optB88-vdW//rev-vdW-DF2 run on the reaction SiH3CH3* → SiH2CH3* + H* on Ni/Si-terminated NiSi(111) precovered with 6.9 Cl per nm², 1.16 nm² cell (remark: the same calculation in rev-vdW-DF2 missed its lab check on clean surfaces' barriers; the saddle has no imaginary mode on a rigid slab; the surface itself rearranges; it binds differently on the clean surface) finished: change in transition-state energy from the clean surface, with both energies relative to the gas = 0.32 eV
HSE06 run on rhombohedral LiNbO3 (R3c, No. 161), Gd dopant on a Nb site (remark: a further charge may be stable) finished: upper limit of the stable charge-state range = 4 e, lowest stable charge state q = -2 e